compound & system & functional & remark & result \\
\hline
clean TiN (100) facet & reaction 2 PC4H10O3* → PC4H10O2* + PC4H9O3* + HO* at a full inhibitor layer of butylphosphonic acid (bound by BuPO3H2 → PC4H10O3* + ½ H2; 5.6 per nm²), 1.78 nm² supercell & transition-state theory on optB88-vdW//r2SCAN+rVV10 & r2SCAN+rVV10 missed its lab check on layers' densities and losses; with estimated vibrations & activation energy of the forward reaction from the local Arrhenius slope at 250 °C 2.60 eV; log10 of the forward rate coefficient in s⁻¹ at 250 °C -11.7; base-10 logarithm of the per-site forward rate in s⁻¹ at 250 °C, assuming no reverse reaction -11.7 \\
bare Ru(0001) & reaction [C8H18O3P]H* + HfCp(NMe2)3 → [C8H18O3P]Hf(C5H5)(NMe2)2* + HNMe2 (HfCp(NMe2)3 = (cyclopentadienyl)tris(dimethylamido)hafnium) at a full inhibitor layer of octylphosphonic acid (bound by OctPO3H2 → PC8H18O3* + ½ H2; 5.7 per nm²), 1.57 nm² cell & optB88-vdW//r2SCAN+rVV10 & not checked against measurements; a lower path may exist; a structure isn't fully relaxed; an inhibitor lifts off the surface, over an unknown barrier; from a constrained structure, not a true saddle & apparent barrier (transition state vs. separated reactants) 11.27 eV; reaction barrier from the adsorbed state 11.96 eV \\
W(110) + (2×1)-O(3-fold hollow) at θ = 1/2 & reaction Ru(tmm)(CO)3 → Ru(tmm)(CO)2* + CO* (Ru(tmm)(CO)3 = tricarbonyl(trimethylenemethane)ruthenium), 1.13 nm² supercell & rev-vdW-DF2//r2SCAN+rVV10 & r2SCAN+rVV10 missed its lab check on barriers; a bond of the adsorbed molecule is much longer than in the gas; a lower path may exist; a lower, reacted state exists; the saddle may be that of another motion & reaction barrier from the adsorbed state 0.20 eV \\
clean Cu(111) surface & (1-ethyl-1,4-cyclohexadiene)(ethylbenzene)ruthenium adsorbed on a full inhibitor layer of acetylacetone (enol) (bound by Hacac → C5H7O2* + ½ H2; 2.7 per nm²), less one molecule per cell,, 10 Pa gas pressure, 1.48 nm² cell & transition-state theory on optB88-vdW//r2SCAN+rVV10 & not checked against measurements; the inhibitors move aside, over an unknown barrier; with estimated vibrations & lg θ$_{eq}$ for molecular adsorption at 250 °C, with no reactions considered -2.8 \\
amorphous HfO2 with 6.7 OH per nm² & reaction Si2H6 → SiH3* + SiH3*, 1.19 nm² cell & HSE06-D3(BJ)//r2SCAN+rVV10 & not checked against measurements; one patch of a glass that a learned potential made; other bonds change too & E(adsorbed products) − E(separated reactants) -0.78 eV \\
hydroxylated monoclinic ZrO$_2$($\bar{1}$11) with 4.5 bridging OH nm⁻² & tricarbonyl(trimethylenemethane)ruthenium adsorbed on a full inhibitor layer of ethanol (bound by EtOH + OH* → C2H5O* + H2O; 4.5 per nm²), 10 Pa gas pressure, 1.33 nm² cell & transition-state theory on HSE06-D3(BJ)//r2SCAN+rVV10 & not checked against measurements; with estimated vibrations & lg θ$_{eq}$ for molecular adsorption at 250 °C, with no reactions considered -8.5 \\
amorphous Al$_2$O$_3$ with 7.2 OH/nm² & reaction Ru(dmpd)2 → Ru(dmpd)* + dmpd* (Ru(dmpd)2 = bis(2,4-dimethylpentadienyl)ruthenium), 2.22 nm² supercell & rev-vdW-DF2//r2SCAN+rVV10 & r2SCAN+rVV10 missed its lab check on barriers; a higher saddle may lie on the way; an approximate top, which may be no true saddle; one patch of a glass that a learned potential made; other bonds change too; the slab has a lower form & reaction barrier from the adsorbed state 2.92 eV; apparent barrier (transition state vs. separated reactants) 1.91 eV \\
β-Si3N4(0001) with 6.0 OH and 6.0 NH per nm², carrying the product of O-H* + RuCp2 → O-Ru(C5H5)* + CpH & reaction Ru(C5H5)* + H2 → RuH* + CpH, 1.50 nm² supercell & r2SCAN+rVV10 & the slab has a lower form & length of the new Ru-H bond in the product 1.55 angstrom \\
amorphous MoO3 with 4.1 OH per nm² (a model of molybdenum's native oxide), carrying the product of Ru(dmbd)(CO)3 → Ru(dmbd)(CO)2* + CO & reaction Ru(dmbd)(CO)2* + H2 → Ru(dmbd)(CO)(H2)* + CO, 1.46 nm² supercell & HSE06-D3(BJ)//r2SCAN+rVV10 & not checked against measurements; its electronic state is in doubt; one patch of a glass that a learned potential made; the precursor's own reaction is doubtful & energy of the separated products relative to the separated reactants 1.37 eV \\
amorphous SiO$_2$ with 4.1 OH/nm² & reaction O-H* + Ir(MeCp)(chd) → O-Ir(chd)* + MeCpH (Ir(MeCp)(chd) = (1,3-cyclohexadiene)(methylcyclopentadienyl)iridium) at a full inhibitor layer of (dimethylamino)trimethylsilane (bound by SiMe3(NMe2) + H* → SiC3H9* + C2H7N; 2.8 per nm²), 10 Pa gas pressure, 1.45 nm² cell & transition-state theory on rev-vdW-DF2//r2SCAN+rVV10 & not checked against measurements; from a constrained structure, not a true saddle; one patch of a glass that a learned potential made; the final products' energy is unknown; the slab has a lower form; with estimated vibrations & lg(r$_{net}$ / s⁻¹) per site, competing pathways excluded, T = 150 °C -43.0; lg(r$_{net}$ / s⁻¹) per site, competing pathways excluded, T = 250 °C -35.0; lg(r$_{net}$ / s⁻¹) per site, competing pathways excluded, T = 350 °C -29.5 \\
Si(110) slab with one H adsorbed on each Si atom of the top layer & reaction Si-H* + Ge2H6 → Si-GeH2(GeH3)* + H2, 1.25 nm² supercell & rev-vdW-DF2//r2SCAN+rVV10 & not checked against measurements & E(adsorbed products) − E(separated reactants) -0.38 eV; energy of the separated products relative to the separated reactants -0.33 eV; energy required to desorb the gaseous product 0.05 eV \\
Si0.5Ge0.5(100)-(2×1), with one H on each dimer atom & reaction Ge-H* + B2H6 → Ge-B2H5* + H2, 1.22 nm² cell & ωB97M-V//r2SCAN+rVV10 with a CCSD(T) cluster correction & r2SCAN+rVV10 missed its lab check on barriers; one random arrangement of the alloy; other bonds change too & apparent barrier (transition state vs. separated reactants) 1.25 eV \\